Computed values

In2WO4 (space group P-3m1) / r2SCAN / heat of formation: -1.65 eV per atom
aluminum orthoborate (space group P6_322, #182) / HSE06 / calculated smallest valence-to-conduction band separation at the same k-point: 5.97 eV / density: 3.54 g/cm³ / decomposition energy ΔE_d (compound minus competing phases): 124 meV per atom
Ba11InSb2As7 (space group Iba2, #45) / r2SCAN+rVV10 / bulk modulus K: 32 GPa
ZnNi3O4 (space group Pm-3m, #221), temperature: 300 / r2SCAN+U / four-phonon contribution to the total scattering rate of heat-carrying phonons at 300 K (BTE, r2SCAN+U): 7.6 % / phonon mean free path at 50% cumulative lattice thermal conductivity at 300 K (BTE, r2SCAN+U): 268.6 nm / enhancement of lattice thermal conductivity by isotopic purification at 300 K (r2SCAN+U): 2.4 %
MoRu3Os4 (space group P-6m2, #187) / r2SCAN / bulk modulus K: 373 GPa
Sr6CaBi2F10 (space group I4/mmm, #139) / r2SCAN / a* (CIE 1976 L*a*b*): 18
Cu3Zn2S5 (space group R3m, #160) / r2SCAN / density: 4.41 g/cm³ / decomposition energy ΔE_d (compound minus competing phases): 31 meV per atom / cohesive energy per atom: 3.48 eV per atom / total DOS at the Fermi energy: 0.53 per eV per atom
K2TlSbTe3 (space group P213) / PBEsol / density: 5.18 g/cm³ / decomposition energy ΔE_d (compound minus competing phases): 13 meV per atom
Ca3Au7Sn2Ge2 (space group Imm2, #44) / r2SCAN / calculated band gap E_g: 0.00 eV
Ni3Sn-type Ti3In / PBEsol / shear modulus G: 47 GPa / Young modulus: 124 GPa
ReRuOs (space group Cmcm), (110) surface / r2SCAN / work function Φ: 4.80 eV
La4O (space group Pm-3m, #221) / r2SCAN+rVV10 / shear modulus G: 25 GPa / Young modulus: 64 GPa
indium(III) nitride (space group Pbca, #61) / Meep, on r2SCAN with the gap of HSE06 / WGP ER (λ = 193 nm): 36.4 dB / 193 nm transmittance as a wire-grid polarizer: 29 %
Ba4Bi2Te (100) surface (space group I-42d, #122) / r2SCAN+rVV10 (remark: may be polar) / surface energy: 0.70 J/m²
CeMg2Si2-type BaPd2As2 / r2SCAN / net spin moment: 0.00 μB per atom
Hg5S4O14 (space group P-1) / HSE06 / calculated smallest valence-to-conduction band separation at the same k-point: 1.52 eV / calculated band gap with SOC: 1.50 eV